First-principles data

trigonal Mo6Ta2W (P-31m)
functional: PET-OMat-S (machine-learned potential)
volume: 16.3 Å³ per atom

FeSi-type AlPt, (111)-plane biaxial strain: +0.8%
functional: CHGNet 0.3.0 (machine-learned potential)
volume: 15.0 Å³ per atom

rhombohedral BeK3RbSb2 (R3m)
functional: SevenNet-l3i5+D3(BJ) (machine-learned potential)
volume: 40.5 Å³ per atom

tetragonal Mg4NiTl (I422)
functional: hybrid DFT (HSE06)
volume: 20.3 Å³ per atom

cubic GaIrMgTi (F-43m)
functional: DFT (PBEsol)
volume: 14.7 Å³ per atom

tetragonal Cu2IrTa (I4/mmm)
functional: DFT (PBEsol)
volume: 13.6 Å³ per atom

orthorhombic Al3As4Ga5Sb4 (Amm2)
functional: DFT (PBEsol)
volume: 25.7 Å³ per atom

HfAuGa (F-43m), +2% biaxial strain in the (001) plane
functional: PET-OMat-S (machine-learned potential)
volume: 20.8 Å³ per atom